According to r²SCAN, LaYZr2 (space group P4mm) has a mean Bader basin volume (La) of 32.4 Å³, a mean Bader basin volume (Y) of 25.5 Å³ and a mean Bader basin volume (Zr) of 30.0 Å³.
At the r2SCAN+rVV10 level, Bi3O2Se3 (space group I4/mmm) shows a mean Bader basin volume (Bi) of 21.2 Å³, a mean Bader basin volume (O) of 12.4 Å³ and a mean Bader basin volume (Se) of 30.7 Å³.
According to r²SCAN, LaPtGeSi2 (space group I4mm) has a mean Bader basin volume (La) of 21.1 Å³, a mean Bader basin volume (Pt) of 24.6 Å³, a mean Bader basin volume (Ge) of 19.3 Å³ and a mean Bader basin volume (Si) of 15.2 Å³.
At the r2SCAN+rVV10 level, AgIn3Bi2 (space group Cmcm) shows a mean Bader basin volume (Ag) of 22.6 Å³, a mean Bader basin volume (In) of 25.8 Å³ and a mean Bader basin volume (Bi) of 31.3 Å³.
According to r²SCAN, marcasite-type osmium diphosphide has a mean Bader basin volume (Os) of 15.5 Å³ and a mean Bader basin volume (P) of 14.4 Å³.
According to r²SCAN, HfPd3Ga2 (space group P-3m1) has a mean Bader basin volume (Hf) of 12.9 Å³, a mean Bader basin volume (Pd) of 18.2 Å³ and a mean Bader basin volume (Ga) of 13.4 Å³.
At the r²SCAN level, Y4InAlO (space group Cmcm) shows a mean Bader basin volume (Y) of 18.2 Å³, a mean Bader basin volume (In) of 44.5 Å³, a mean Bader basin volume (Al) of 42.0 Å³ and a mean Bader basin volume (O) of 13.4 Å³.
According to r²SCAN, K3In(AsO4)2 (space group C2/m) has a mean Bader basin volume (K) of 18.9 Å³, a mean Bader basin volume (In) of 11.7 Å³, a mean Bader basin volume (As) of 7.7 Å³ and a mean Bader basin volume (O) of 16.2 Å³.
According to r2SCAN+rVV10, La6As2P3Te (space group C2/m) has a mean Bader basin volume (La) of 22.9 Å³, a mean Bader basin volume (As) of 36.0 Å³, a mean Bader basin volume (P) of 33.5 Å³ and a mean Bader basin volume (Te) of 39.9 Å³.
According to r²SCAN, Y2NbB6 (space group P6/mmm) has a mean Bader basin volume (Y) of 12.5 Å³, a mean Bader basin volume (Nb) of 13.6 Å³ and a mean Bader basin volume (B) of 10.0 Å³.
According to r2SCAN+U, K3Ta2MoO9 (space group C2/m) has a mean Bader basin volume (K) of 15.4 Å³, a mean Bader basin volume (Ta) of 9.1 Å³, a mean Bader basin volume (Mo) of 9.3 Å³ and a mean Bader basin volume (O) of 12.9 Å³.
At the r²SCAN level, thallium tetrafluoroborate (TlBF4) (space group Pnma) shows a mean Bader basin volume (Tl) of 28.9 Å³, a mean Bader basin volume (B) of 1.0 Å³ and a mean Bader basin volume (F) of 15.4 Å³.